{"formula": "K4PbO3", "sg": "P21", "xc": "GGA-PBEsol", "enthalpy of formation [eV atom⁻¹]": -1.2}
{"formula": "PbSb2O6-type calcium metaantimonate", "xc": "r2SCAN+rVV10", "computed smallest valence-to-conduction band separation at the same k-point [eV]": 3.99}